DFT results

Rh2Zn4GeSi (space group P-6m2) was studied in PET-OMat-S (machine-learned potential), where its C$_{44}$ equals 46.30 GPa, its Poisson's ratio (Voigt–Reuss–Hill average) equals 0.312, its polycrystalline longitudinal sound velocity equals 5.055 km s⁻¹, its S-wave velocity of the polycrystalline material equals 2.644 km s⁻¹ and its Debye characteristic temperature from elastic data equals 354.6 K. Within HSE03, a sheet of BSe is found to have an EA of 2.72 eV.